Calculated properties

ωB97M-V/SMD//B3LYP-D4 run on H3O⁺-mediated hydrolysis of the Si–C bond of the SiC or SiCO model cluster Si(CH2SiH3)2(OH)-CH2SiH3 in water, extra explicit H2O: 3, etchant: 1 mol/L, mechanism: dissociative (remark: this method missed its lab check; probably too high, as the hydronium must stay beside the bond) finished: electronic energy of the reactant complex relative to the separated reactants = -39.7 kJ/mol, electronic energy of the first transition state relative to the separated reactants (H transfer) = 94.4 kJ/mol, electronic energy of the first intermediate relative to the separated reactants (with the bond whole) = 71.2 kJ/mol, electronic energy of the second transition state relative to the separated reactants (Si-C breaks and H transfer) = 80.7 kJ/mol, electronic energy of the second intermediate relative to the separated reactants (with the bond broken and nothing in its place) = 64.5 kJ/mol, electronic energy of the third transition state relative to the separated reactants (H transfer) = 64.1 kJ/mol
ωB97M-V/SMD//B3LYP-D4 run on aqueous-phase reaction of F⁻ with the titanium silicate model cluster Si(OH)3–OTi(OH)3 that breaks the Si–O bond, 3 extra explicit H2O, [etchant] = 1 M, associative pathway (remark: this method missed its lab check; includes the metal's uptake of water; the metal may hold too few waters; forms with a further bridge, which can be much lower, were left out) finished: electronic energy of the reactant complex relative to the separated reactants = -88.0 kJ/mol, electronic energy of the first transition state relative to the separated reactants (Si-F forms) = -53.9 kJ/mol, electronic energy of the intermediate relative to the separated reactants (adduct) = -78.6 kJ/mol, electronic energy of the second transition state relative to the separated reactants (Si-O breaks) = -50.2 kJ/mol, electronic energy of the product complex relative to the separated reactants = -74.5 kJ/mol
ωB97M-V/SMD//B3LYP-D4 run on the aqueous oxidation of the Si-Si bond of Si(SiH3)2(OH)-SiH3 (a cluster model of silicon) by H2O2, 3 further explicit waters, etchant at 1 mol/L, multistep oxidation (remark: this method missed its lab check) finished: electronic energy of the reactant complex relative to the separated reactants = -37.6 kJ/mol, electronic energy of the first transition state relative to the separated reactants (Si-O forms and H transfer) = 23.9 kJ/mol, electronic energy of the intermediate relative to the separated reactants (adduct) = 22.6 kJ/mol, electronic energy of the second transition state relative to the separated reactants (Si-O forms, Si-Si breaks, O-O breaks and 3 H transfers) = 43.2 kJ/mol, electronic energy of the product complex relative to the separated reactants = -559.6 kJ/mol
ωB97M-V/SMD//B3LYP-D4 run on the aqueous oxidation of the Si-Si bond of Si(OH)2F-SiH3 (a cluster model of silicon) by peracetic acid, 3 further explicit waters, etchant at 1 mol/L, multistep oxidation (remark: this method missed its lab check) finished: electronic energy of the reactant complex relative to the separated reactants = -46.5 kJ/mol, electronic energy of the first transition state relative to the separated reactants (Si-O forms and 2 H transfers) = -6.1 kJ/mol, electronic energy of the intermediate relative to the separated reactants (adduct) = -23.2 kJ/mol, electronic energy of the second transition state relative to the separated reactants (Si-O forms, Si-Si breaks, O-O breaks and H transfer) = 0.0 kJ/mol, electronic energy of the product complex relative to the separated reactants = -608.3 kJ/mol
ωB97M-V/SMD//B3LYP-D4 run on Si(GeH3)(SiH3)(OH)-SiH3/HF2⁻ etch reaction (SiGe cluster model, Si-Si bond breaking, aqueous), 3 extra explicit H2O, [etchant] = 1 M, associative pathway (remark: this method missed its lab check) finished: electronic energy of the reactant complex relative to the separated reactants = -36.6 kJ/mol, electronic energy of the first transition state relative to the separated reactants (Si-F forms and 2 H transfers) = -12.3 kJ/mol, electronic energy of the first intermediate relative to the separated reactants (adduct) = -28.4 kJ/mol, electronic energy of the second intermediate relative to the separated reactants (with the bond broken and a new group on the center) = 8.3 kJ/mol, electronic energy of the third transition state relative to the separated reactants (2 H transfers) = 15.0 kJ/mol, electronic energy of the product complex relative to the separated reactants = -153.1 kJ/mol
ωB97M-V/SMD//B3LYP-D4 run on aqueous cleavage of the Hf-O bond of Hf(OH)3-OY(OH)2(H2O) (a cluster model of doped or mixed HfO2) by OH⁻, extra explicit H2O: 3, etchant: 1 mol/L, reaction type: hydrolysis (remark: this method missed its lab check; includes the metal's uptake of water; the metal may hold too few waters; forms with a further bridge, which can be much lower, were left out) finished: electronic energy of the reactant complex relative to the separated reactants = -207.6 kJ/mol, electronic energy of the transition state relative to the separated reactants (Hf-O breaks) = -152.6 kJ/mol, electronic energy of the product complex relative to the separated reactants = -154.2 kJ/mol
ωB97M-V/SMD//B3LYP-D4 run on aqueous In-O scission with the HF/H3O⁺ pair as the etchant (In(OH)2(H2O)-OIn(OH)2(H2O) cluster for In2O3), route starting with metal binding of the new group, in 1 M pre-associated etchant with 3 extra explicit solvent waters (remark: this method missed its lab check; includes the metal's uptake of water; the metal may hold too few waters; forms with a further bridge, which can be much lower, were left out) finished: electronic energy of the reactant complex relative to the separated reactants = -211.3 kJ/mol, electronic energy of the first transition state relative to the separated reactants (In-F forms) = -187.3 kJ/mol, electronic energy of the intermediate relative to the separated reactants (with the bond whole and a new group other than water on the metal) = -219.2 kJ/mol, electronic energy of the second transition state relative to the separated reactants (In-O breaks and H transfer) = -156.6 kJ/mol, electronic energy of the product complex relative to the separated reactants = -174.4 kJ/mol
ωB97M-V/SMD//B3LYP-D4 run on the aqueous cleavage of the Si-O bond of SiF2-O in the ring SiF2O(SiH2O)2 (a cluster model of strained SiO2) by water, 3 further explicit waters, in pure water, associative path (remark: this method missed its lab check) finished: electronic energy of the reactant complex relative to the separated reactants = -29.3 kJ/mol, electronic energy of the first transition state relative to the separated reactants (Si-O forms) = -14.3 kJ/mol, electronic energy of the first intermediate relative to the separated reactants (adduct) = -19.7 kJ/mol, electronic energy of the second transition state relative to the separated reactants (H transfer) = -7.6 kJ/mol, electronic energy of the second intermediate relative to the separated reactants (adduct) = -17.6 kJ/mol, electronic energy of the third transition state relative to the separated reactants (Si-O breaks and H transfer) = -4.8 kJ/mol